{"formula": "Al4B4N4As3P", "sg": "#187", "xc": "mBJ", "remark": "doubtful: the gap is so narrow that the bands may be inverted", "electron effective mass [m_e]": 0.13}